Computed values

Calculations on Li4Zn3 in R-3m (started as C2/m) with WC (remark: without LO-TO splitting) yield a highest optical phonon frequency at Γ of 446 cm^-1.

Calculations on AuBiS in No. 1 with PBEsol (remark: without LO-TO splitting) yield a highest optical phonon frequency at Γ of 355 cm^-1.

With GFN1-xTB (tight binding), we obtain for HfSi$_{3}$C$_{4}$ in No. 38 (remark: without LO-TO splitting) a highest optical phonon frequency at Γ of 768 cm^-1.

Calculations on BaLa$_{2}$Pt in No. 166 with PET-OMat-S (machine-learned potential) (remark: without LO-TO splitting) yield a highest optical phonon frequency at Γ of 117 cm^-1.

With PET-OMAD-S (machine-learned potential), we obtain for SrYAuSe$_{3}$ in No. 63 (remark: without LO-TO splitting) a highest optical phonon frequency at Γ of 188 cm^-1.

With PBEsol, we obtain for Nb$_{2}$CrB$_{6}$ in No. 191 (remark: without LO-TO splitting) a highest optical phonon frequency at Γ of 964 cm^-1.

Calculations on PdMnO$_{2}$ in No. 166 with PET-OMat-S (machine-learned potential) (remark: without LO-TO splitting) yield a highest optical phonon frequency at Γ of 539 cm^-1.

With AM05, we obtain for cubic Laves phase Au$_{2}$Pb (remark: without LO-TO splitting) a highest optical phonon frequency at Γ of 185 cm^-1.